First-principles data

B3LYP-D4/C-PCM with no outer waters gives [Ru(C6H4O2)2(OH)(H2O)]²⁻(aq) (octahedral, doublet, ligand bound by 4 phenolic O; ligand, in any protonation state: catecholate) a shortest bond length from Ru to the ligand's phenolic O of 2.044 Å, a longest bond length from Ru to the ligand's phenolic O of 2.064 Å, a bond length from Ru to hydroxide of 1.988 Å and a bond length from Ru to water of 2.186 Å.